{"formula": "Fe2PtCu", "sg": "P4/mmm", "xc": "DFT-r2SCAN", "cell volume per atom [Å3/atom]": 13}
{"formula": "LuMoC₂ (lutetium molybdenum carbide)", "sg": "P6₃/mmc", "xc": "DFT-r2SCAN", "cell volume per atom [Å3/atom]": 12}
{"formula": "Rh2UO6", "sg": "P42/mnm", "xc": "DFT-r2SCAN", "cell volume per atom [Å3/atom]": 12}
{"formula": "KGeSiH", "sg": "P6₃mc", "xc": "DFT-r2SCAN", "cell volume per atom [Å3/atom]": 21}
{"formula": "Cs₅(N₃)Cl₄", "sg": "P4/mmm", "xc": "r²SCAN+rVV10", "cell volume per atom [Å3/atom]": 30}
{"formula": "YAl₄B (yttrium aluminum boride)", "sg": "P6/mmm", "xc": "DFT-PBE", "cell volume per atom [Å3/atom]": 17}
{"formula": "GaCr₃O₄(OH)₄", "sg": "R3m", "xc": "r²SCAN+rVV10", "cell volume per atom [Å3/atom]": 9}
{"formula": "RbIr₄P₃ (rubidium iridium phosphide)", "sg": "P4/mmm", "xc": "DFT-r2SCAN", "cell volume per atom [Å3/atom]": 18}